Simulation summary

When the (110) LaYRuCu surface (F$\bar{4}$3m, no. 216) (d$_{slab}$ = 9.8 Å) is calculated with HSEsol+SOC, the calculated band gap is 0.00 eV.